[r²SCAN] zinc metasilicate (space group R3m), nitrogen incorporated on the oxygen sublattice (N_O) (site 1 of 3), 16.7% N: total spin magnetic moment of the cell = 1 Bohr magnetons, highest spin moment of any atom = 0.553 Bohr magnetons
[HSE] SiC, P substituting for Si in a sheet, 4.17% P: vertical height h between the lowest and highest atoms = 0.000 Å, ⟨d_NN⟩ (dopant site, 3-fold coordination) = 1.730 Å, relative change in area per atom = -0.261 %
[SCAN+rVV10] Ca2AuO2Br (space group R-3m), neutral Au-on-Br antisite, 24-atom cell, from the pure elements (remark: doubtful: it includes the strain energy of another functional's geometry): formation enthalpy = 3.5 eV
[HSE] cesium strontium zinc sulfide (Cs2SrZn2S4) (space group C2/m), (010) surface plane, 8.1 Å film: calculated smallest direct gap = 2.527 eV
[LDA] Zr2AgIn (space group I4/mmm), Pb substituting for In, 1 in 8 (remark: doubtful: it includes the strain energy of another functional's geometry): substitutional energy = 0.1 eV
[HSE] potassium indium oxide (KInO2) (space group P6_3/mmc), (11-20) surface plane, 8.3 Å film: CBM depth below vacuum = 1.7 eV
[r²SCAN] cesium indium vanadium chloride (CsInVCl6) (space group P312), (11-20) surface plane, 13.0 Å film (remark: not the ground state): IP = 4.9 eV
[GGA-PBEsol] iridium boride (Ir2B3) (space group P6_3/mmc), (10-10) surface plane, 5.4 Å film: surface energy = 1.9 J/m2